First-principles data

Task: estimate the RPBE//rev-vdW-DF2 result for surface-bound MoO2Br2 on (001)-oriented, Mo/N-terminated beta-phase Mo2N (remark: the same calculation in rev-vdW-DF2 missed its lab check on binding energies).
Answer: harmonic-oscillator adsorption free energy at 10 Pa, 200 °C -2.12 eV, harmonic-oscillator adsorption free energy at 10 Pa, 300 °C -1.81 eV and harmonic-oscillator adsorption free energy at 10 Pa, 400 °C -1.52 eV

Task: estimate the optB88-vdW//rev-vdW-DF2 result for cyclo[CH2CH2CH2CHCH] adsorbed on Ru/Si-terminated CsCl-type RuSi(110) (remark: the same calculation in rev-vdW-DF2 missed its lab check on binding energies).
Answer: harmonic-oscillator adsorption free energy at 10 Pa, 200 °C 0.32 eV, harmonic-oscillator adsorption free energy at 10 Pa, 300 °C 0.60 eV and harmonic-oscillator adsorption free energy at 10 Pa, 400 °C 0.87 eV

Q: What does RPBE//rev-vdW-DF2 give for Si-terminated PtSi(011) slab (axes b < a < c) carrying adsorbed PtF5 (remark: the same calculation in rev-vdW-DF2 missed its lab check on binding energies; some starts fell apart, so it may be short-lived)?
A: The harmonic-oscillator adsorption free energy at 10 Pa, 200 °C is -3.91 eV, the harmonic-oscillator adsorption free energy at 10 Pa, 300 °C is -3.65 eV and the harmonic-oscillator adsorption free energy at 10 Pa, 400 °C is -3.38 eV.

Task: estimate the r2SCAN+rVV10//rev-vdW-DF2 result for HN(CH3)2 adsorbed on Si-terminated C49-TiSi2(021) (axes a < c < b) (remark: the same calculation in rev-vdW-DF2 missed its lab check on binding energies).
Answer: harmonic-oscillator adsorption free energy at 10 Pa, 200 °C 0.06 eV, harmonic-oscillator adsorption free energy at 10 Pa, 300 °C 0.31 eV and harmonic-oscillator adsorption free energy at 10 Pa, 400 °C 0.56 eV

Q: What does r2SCAN+rVV10//rev-vdW-DF2 give for Mo(C6H6)2/Mo(110) (remark: the same calculation in rev-vdW-DF2 missed its lab check on binding energies)?
A: The harmonic-oscillator adsorption free energy at 10 Pa, 200 °C is -1.13 eV, the harmonic-oscillator adsorption free energy at 10 Pa, 300 °C is -0.88 eV and the harmonic-oscillator adsorption free energy at 10 Pa, 400 °C is -0.64 eV.

Task: estimate the rev-vdW-DF2 result for Co(iPr-dad)2 adsorbed on Co/Si-terminated CoSi(100) (iPr-dad: 1,4-diisopropyl-1,4-diazabutadiene) (remark: this method missed its lab check on binding energies; an adsorbed state has a lower form, perhaps behind a barrier).
Answer: harmonic-oscillator adsorption free energy at 10 Pa, 200 °C -0.34 eV, harmonic-oscillator adsorption free energy at 10 Pa, 300 °C 0.04 eV and harmonic-oscillator adsorption free energy at 10 Pa, 400 °C 0.42 eV

Task: estimate the rev-vdW-DF2 result for Si3H8 adsorbed on the Si-terminated CoSi2(111) surface (remark: this method missed its lab check on binding energies; an adsorbed state has a lower form, perhaps behind a barrier).
Answer: harmonic-oscillator adsorption free energy at 10 Pa, 200 °C 0.72 eV, harmonic-oscillator adsorption free energy at 10 Pa, 300 °C 0.96 eV and harmonic-oscillator adsorption free energy at 10 Pa, 400 °C 1.20 eV

Q: What does optB88-vdW//rev-vdW-DF2 give for SiH3CH3/Ti5Si3(0001) with mixed Si/Ti termination (remark: the same calculation in rev-vdW-DF2 missed its lab check on binding energies; the program warned about an electronic state)?
A: The harmonic-oscillator adsorption free energy at 10 Pa, 200 °C is -1.12 eV, the harmonic-oscillator adsorption free energy at 10 Pa, 300 °C is -0.86 eV and the harmonic-oscillator adsorption free energy at 10 Pa, 400 °C is -0.60 eV.

Q: What does r2SCAN+rVV10//rev-vdW-DF2 give for AlCl adsorbed on the Al-terminated θ-CuAl2(001) surface (remark: the same calculation in rev-vdW-DF2 missed its lab check on binding energies)?
A: The harmonic-oscillator adsorption free energy at 10 Pa, 200 °C is -0.81 eV, the harmonic-oscillator adsorption free energy at 10 Pa, 300 °C is -0.57 eV and the harmonic-oscillator adsorption free energy at 10 Pa, 400 °C is -0.34 eV.

Q: What does optB88-vdW//rev-vdW-DF2 give for H2/Pt(111) (remark: the same calculation in rev-vdW-DF2 missed its lab check on binding energies)?
A: The harmonic-oscillator adsorption free energy at 10 Pa, 200 °C is 0.63 eV, the harmonic-oscillator adsorption free energy at 10 Pa, 300 °C is 0.77 eV and the harmonic-oscillator adsorption free energy at 10 Pa, 400 °C is 0.90 eV.

Q: What does RPBE//rev-vdW-DF2 give for CH2NH adsorbed on Si-terminated MnP-type RhSi(011) (axes b < a < c) (remark: the same calculation in rev-vdW-DF2 missed its lab check on binding energies)?
A: The harmonic-oscillator adsorption free energy at 10 Pa, 200 °C is 0.57 eV, the harmonic-oscillator adsorption free energy at 10 Pa, 300 °C is 0.84 eV and the harmonic-oscillator adsorption free energy at 10 Pa, 400 °C is 1.11 eV.

Task: estimate the optB88-vdW//rev-vdW-DF2 result for CH3/IrAl(110) with mixed Al/Ir termination (remark: the same calculation in rev-vdW-DF2 missed its lab check on binding energies).
Answer: harmonic-oscillator adsorption free energy at 10 Pa, 200 °C -0.81 eV, harmonic-oscillator adsorption free energy at 10 Pa, 300 °C -0.59 eV and harmonic-oscillator adsorption free energy at 10 Pa, 400 °C -0.37 eV

Task: estimate the r2SCAN+rVV10//rev-vdW-DF2 result for HCl adsorbed on Si-terminated t-WSi2(112) (remark: the same calculation in rev-vdW-DF2 missed its lab check on binding energies).
Answer: harmonic-oscillator adsorption free energy at 10 Pa, 200 °C 0.68 eV, harmonic-oscillator adsorption free energy at 10 Pa, 300 °C 0.87 eV and harmonic-oscillator adsorption free energy at 10 Pa, 400 °C 1.06 eV

Q: What does r2SCAN+rVV10//rev-vdW-DF2 give for Zn(C2H5)(dmap) adsorbed on Ni(111) (dmap: 1-dimethylamino-2-propoxide) (remark: the same calculation in rev-vdW-DF2 missed its lab check on binding energies)?
A: The harmonic-oscillator adsorption free energy at 10 Pa, 200 °C is -1.34 eV, the harmonic-oscillator adsorption free energy at 10 Pa, 300 °C is -1.04 eV and the harmonic-oscillator adsorption free energy at 10 Pa, 400 °C is -0.74 eV.

Task: estimate the optB88-vdW//rev-vdW-DF2 result for MoO2Cl adsorbed on the Si-terminated Mo5Si3(110) surface (remark: the same calculation in rev-vdW-DF2 missed its lab check on binding energies).
Answer: harmonic-oscillator adsorption free energy at 10 Pa, 200 °C -2.48 eV, harmonic-oscillator adsorption free energy at 10 Pa, 300 °C -2.17 eV and harmonic-oscillator adsorption free energy at 10 Pa, 400 °C -1.86 eV

Task: estimate the r2SCAN+rVV10//rev-vdW-DF2 result for C2H4 adsorbed on the Si-terminated TaSi2(10-12) surface (remark: the same calculation in rev-vdW-DF2 missed its lab check on binding energies).
Answer: harmonic-oscillator adsorption free energy at 10 Pa, 200 °C -0.02 eV, harmonic-oscillator adsorption free energy at 10 Pa, 300 °C 0.25 eV and harmonic-oscillator adsorption free energy at 10 Pa, 400 °C 0.51 eV

Task: estimate the r2SCAN+rVV10//rev-vdW-DF2 result for Al(Me-amd)I2 adsorbed on Al/Co-terminated CoAl(110) (Me-amd: N,N'-dimethylacetamidinate) (remark: the same calculation in rev-vdW-DF2 missed its lab check on binding energies; an adsorbate has partly split; the slab's lower magnetic state isn't used).
Answer: harmonic-oscillator adsorption free energy at 10 Pa, 200 °C -2.39 eV, harmonic-oscillator adsorption free energy at 10 Pa, 300 °C -2.10 eV and harmonic-oscillator adsorption free energy at 10 Pa, 400 °C -1.81 eV

Task: estimate the optB88-vdW//rev-vdW-DF2 result for CH3C(CH2)OH/NiSi(111) with mixed Ni/Si termination (remark: the same calculation in rev-vdW-DF2 missed its lab check on binding energies).
Answer: harmonic-oscillator adsorption free energy at 10 Pa, 200 °C -0.33 eV, harmonic-oscillator adsorption free energy at 10 Pa, 300 °C -0.04 eV and harmonic-oscillator adsorption free energy at 10 Pa, 400 °C 0.25 eV

Task: estimate the r2SCAN+rVV10//rev-vdW-DF2 result for Al(CH3)2F adsorbed on the Al-terminated Al3Ta(110) surface (remark: the same calculation in rev-vdW-DF2 missed its lab check on binding energies).
Answer: harmonic-oscillator adsorption free energy at 10 Pa, 200 °C -0.41 eV, harmonic-oscillator adsorption free energy at 10 Pa, 300 °C -0.13 eV and harmonic-oscillator adsorption free energy at 10 Pa, 400 °C 0.16 eV

Q: What does RPBE//rev-vdW-DF2 give for CH2CO on δ-Ni2Si(100), Ni-terminated, in the b < a < c axis setting (remark: the same calculation in rev-vdW-DF2 missed its lab check on binding energies)?
A: The harmonic-oscillator adsorption free energy at 10 Pa, 200 °C is 0.63 eV, the harmonic-oscillator adsorption free energy at 10 Pa, 300 °C is 0.89 eV and the harmonic-oscillator adsorption free energy at 10 Pa, 400 °C is 1.15 eV.

Q: What does r2SCAN+rVV10//rev-vdW-DF2 give for Al(N(CH3)2)2F adsorbed on the Al-terminated Al3Ti(110) surface (remark: the same calculation in rev-vdW-DF2 missed its lab check on binding energies)?
A: The harmonic-oscillator adsorption free energy at 10 Pa, 200 °C is -1.50 eV, the harmonic-oscillator adsorption free energy at 10 Pa, 300 °C is -1.18 eV and the harmonic-oscillator adsorption free energy at 10 Pa, 400 °C is -0.87 eV.

Q: What does rev-vdW-DF2 give for CH3NCH2 adsorbed on the Al-terminated RuAl(100) surface (remark: this method missed its lab check on binding energies)?
A: The harmonic-oscillator adsorption free energy at 10 Pa, 200 °C is -0.29 eV, the harmonic-oscillator adsorption free energy at 10 Pa, 300 °C is -0.02 eV and the harmonic-oscillator adsorption free energy at 10 Pa, 400 °C is 0.25 eV.

Task: estimate the rev-vdW-DF2 result for BF3/Ir(111) (remark: this method missed its lab check on binding energies).
Answer: harmonic-oscillator adsorption free energy at 10 Pa, 200 °C 0.83 eV, harmonic-oscillator adsorption free energy at 10 Pa, 300 °C 1.03 eV and harmonic-oscillator adsorption free energy at 10 Pa, 400 °C 1.23 eV

Task: estimate the rev-vdW-DF2 result for HF/RhAl(110) with mixed Al/Rh termination (remark: this method missed its lab check on binding energies).
Answer: harmonic-oscillator adsorption free energy at 10 Pa, 200 °C 0.67 eV, harmonic-oscillator adsorption free energy at 10 Pa, 300 °C 0.85 eV and harmonic-oscillator adsorption free energy at 10 Pa, 400 °C 1.03 eV